Computed values

BaSrH₂Br₄ in P1, P1 order with 58% unlike pairs / hybrid DFT (HSE06) / volume: 29.0 Å³/atom